First-principles data

compound & symmetry & case & method & result \\
\hline
monoclinic YMg3Pt2 & #12 & - & r²SCAN & bare plasma frequency ω_pl 3.95 eV; v_F,rms 5.27 ×10⁵ m/s; resistivity–mean free path product (ρλ) 18.5 ×10⁻¹⁶ Ω m²; lowest plasma frequency ω_p 2.96 eV; largest principal value of ω_p 4.64 eV; ρ_0λ along the best axis 13.5 ×10⁻¹⁶ Ω m² \\
Na4Cu(P3O9)2·4H2O & P-1 & - & r²SCAN & spacing between the uppermost valence band and the next one of like spin 0.92 eV; ΔE to VB top of opposite spin 0.69 eV \\
monoclinic Sc6AsS5 & #12 & - & r²SCAN & elastic tensor component C46 29.5 GPa \\
C4H12F10N2Th2 & P21/c & - & r²SCAN+rVV10 & bulk/shear modulus ratio 2.10; compressional wave velocity 4.48 km/s; S-wave velocity V_S 2.42 km/s; mean sound speed 2.70 km/s; Debye characteristic temperature 384 K; minimum lattice thermal conductivity 1.2 W/(m K) \\
CrPuO3 & Pnma & - & r²SCAN+U & minimum Cr–O interatomic distance 1.97 angstrom; minimum Pu–O interatomic distance 2.36 angstrom \\
La2Ge2Bi & P4/mbm & - & r²SCAN+rVV10 & average Bader charge of La 1.40 e; average Bader charge of Ge -1.10 e; average Bader charge of Bi -0.62 e \\
La2N2S & C2/c & - & r²SCAN & occupation n_3p per S atom 4.7; sulfur 3p band centre (filled states only, valence band top at zero) -3.51 eV \\
triclinic Bi14O20(SeO4) & #1 & - & r²SCAN shifted to the HSE06 gap+SOC & long-wavelength refractive index 2.30; clamped-ion dielectric permittivity ε(∞) 5.27; refractive index at 589 nm 2.41; Δn (long-wavelength limit) 0.014; birefringence at 589 nm 0.016; Abbe's number 15 \\
tetragonal CaLa5Zn4 & #123 & - & r²SCAN & saturation magnetization 0.005 T; spin polarization at the Fermi level 1 % \\
tetragonal Mg4In4Sn5 & #87 & - & r²SCAN & absorption cross section per unit volume of a small sphere in water from 400 to 700 nm 5.3 μm²/μm³; absorption cross section per unit volume of a small sphere in water from 700 to 1350 nm 1.3 μm²/μm³ \\
monoclinic Gd5As2O10Br & #12 & - & r²SCAN & antiferromagnetic ordering temperature 5.5 K; mean-field estimate of the ordering temperature 11 K; θ_CW -16 K; energy span of the magnon dispersion 0.95 meV; fastest spin-wave speed 0.24 km/s; min. magnon speed 0.17 km/s \\
monoclinic SrPdAl11 & #12 & - & r²SCAN & imaginary part of the dielectric constant due to interband transitions at 3 eV 13; imaginary part of the dielectric constant due to interband transitions at 5 eV 3.6 \\
trigonal SrAgRhF6 & #149 & - & r²SCAN & energy offset between the first and second valence bands 0.00 eV \\
cubic Ra2GdUO6 & #225 & - & r²SCAN+U & unsigned on-site spin magnetic moment (Gd, w/ SOC) 6.81 μ_B; unsigned on-site spin magnetic moment (U, w/ SOC) 0.84 μ_B \\
hexagonal TiVInC & #187 & - & r²SCAN & V/N 14.2 Å³ per atom \\
monoclinic LaBS3 & #11 & - & r²SCAN & occupation n_5d per La atom 1.6; occupation n_4f per La atom 0.2; lanthanum 4f band centre (filled states only, valence band top at zero) -1.47 eV; occupation n_2p per B atom 2.3; occupation n_3p per S atom 4.5; sulfur 3p band centre (filled states only, valence band top at zero) -2.53 eV \\
triclinic tin(IV) pyrophosphate (SnP2O7) & #2 & - & r²SCAN & effective mass m_n* for electrons 18° away from [011] 0.64 m_e; electron effective mass at 14° from the normal to the bc plane 0.69 m_e; effective mass m_n* for electrons 13° away from [01−1] 0.75 m_e \\
orthorhombic Pb2Cu3O2(NO3)2(SeO3)2 & #36 & - & r²SCAN+U+rVV10 & minimum N–O interatomic distance 1.25 angstrom; minimum Se–O interatomic distance 1.70 angstrom; minimum Cu–O interatomic distance 1.91 angstrom; minimum Pb–O interatomic distance 2.38 angstrom \\
monoclinic Y2Zn6Al & #12 & - & r²SCAN & ε′(633 nm) -4.5; imaginary relative permittivity (2nk) at 633 nm 19 \\
tetragonal CuCoAlO4 & #76 & - & r²SCAN+U & occupation n_3d per Cu atom 9.1; copper 3d band centre (filled states only, valence band top at zero) -3.49 eV; occupation n_3d per Co atom 7.2; cobalt 3d band centre (filled states only, valence band top at zero) -1.88 eV; occupation n_3p per Al atom 0.6; aluminum 3p band centre (filled states only, valence band top at zero) -4.48 eV \\
orthorhombic Mn4CuZnN2 & #38 & - & r²SCAN & principal component of the electric field gradient at the copper site 2.09 ×10²¹ V/m²; electric field gradient asymmetry η at the copper nucleus 0.44; magnitude of the Cu quadrupole coupling constant 11.1 MHz; highest-frequency Cu NQR line 5.75 MHz; principal component of the electric field gradient at the zinc site -4.97 ×10²¹ V/m²; electric field gradient asymmetry η at the zinc nucleus 0.04 \\
orthorhombic Rb2NaI3 & #71 & - & r²SCAN+rVV10 & principal component of the electric field gradient at the rubidium site 0.92 ×10²¹ V/m²; electric field gradient asymmetry η at the rubidium nucleus 0.69; magnitude of the Rb quadrupole coupling constant 2.96 MHz; highest-frequency Rb NQR line 1.59 MHz; principal component of the electric field gradient at the sodium site 0.41 ×10²¹ V/m²; electric field gradient asymmetry η at the sodium nucleus 0.59 \\
hexagonal SrLa5Al3 & #193 & - & r²SCAN & DOS at E_F 0.95 per eV per atom \\
BaZnMnSe3 & Cmcm & - & r²SCAN+rVV10 & E above hull 48 meV per atom; E_coh per atom 3.93 eV atom⁻¹; mass per unit volume 5.57 g/cm^3 \\
trigonal LiTl2RuCl6 & #164 & ruthenium-99 Mössbauer spectra & r²SCAN+rVV10 & δ(Ru) relative to metallic Ru -0.63 mm/s; nuclear quadrupole coupling constant of ruthenium 1.27 mm/s; principal component of the electric field gradient at the ruthenium site 16.4 ×10²¹ V/m²; electric field gradient asymmetry η at the ruthenium nucleus 0.93 \\
orthorhombic LaIrAuAl5 & #44 & - & r²SCAN & imaginary part of the dielectric constant due to interband transitions at 3 eV 13; imaginary part of the dielectric constant due to interband transitions at 5 eV 8.4 \\
trigonal Sr6N3HCl2 & #164 & - & HSE & calculated energy band gap 2.89 eV \\
hexagonal Y3PtGa3Ge2 & #189 & - & r²SCAN & bulk modulus B_0 90 GPa \\
trigonal ordered Rb1.5K0.5MoO4 & #164 & - & r²SCAN & V/N 20.0 Å³ per atom \\
triclinic C14H20CoN10O8 & #2 & - & r²SCAN+rVV10 shifted to the HSE06 gap & refractive index at 589 nm in a direction 25° from the a axis 1.50; refractive index at 589 nm in a direction 12° from the b axis 1.72; refractive index n for 589 nm light polarised at 21° to the c axis 1.82 \\
Ca2Pt3Zn4In & P-4m2 & - & r²SCAN & minimum Pt–Zn interatomic distance 2.48 angstrom; minimum Zn–In interatomic distance 2.68 angstrom; minimum Ca–Pt interatomic distance 3.09 angstrom \\
elpasolite Rb2KFeF6 & - & - & r²SCAN+U & onset of opposite-spin states below the top of the valence band 1.02 eV; spin splitting between the conduction band edges 2.33 eV \\